DFT results

When W<sub>2</sub>SSe<sub>3</sub> (P3m1) is calculated with optB88-vdW, the calculated widest gap near the Fermi level is 0.946 eV and the calculated gap between filled and empty levels is 0.946 eV. When the (101) tetragonal Fe<sub>2</sub>B surface (film 6.4 angstroms in thickness) is calculated with r2SCAN+rVV10, the work function is 4.23 eV. In experiments on Fe2B (I4/mcm), the work function is 3.3 eV. When the (100) SnHfO<sub>4</sub> surface (Cmmm) (film 6.8 angstroms in thickness) is calculated with r²SCAN, the electron affinity is 5.67 eV. When a film, in (110) orientation, of GaP (~10 Å thick, outermost P replaced by N) is calculated with GGA-PBEsol, the mean distance to the nearest neighbour is 2.129 Å, the height between the outermost atoms is 6.748 Å and the distance from a replaced site to the nearest atom of the rest of the film is 1.923 Å. We ran GGA-PBEsol on B<sub>Si</sub> in Ge<sub>3</sub>Si (Pmn2<sub>1</sub>) (1/8 substitution) and found that its lattice constant a is 3.901 Å, its lattice constant b is 6.477 Å, its lattice constant c is 6.765 Å, its mean distance from the doped site to its 4 nearest neighbours is 2.114 Å and its change in volume per atom is -2.745 %. We ran r²SCAN on rock salt KCl and found that its static dielectric constant is 4.7. Measurements on KCl (Fm-3m) find a static permittivity of 4.85 (table mostly at 300 K). When AlInGa2As4 (Pm) is calculated with r²SCAN, the volume is 24.1 Å³/atom. When the (111) L12 Cu<sub>3</sub>Pt surface (film 4.2 angstroms in thickness) is calculated with WC (remark: doubtful), the density of states within about 0.2 eV of the Fermi level is 0.474 states/eV per atom.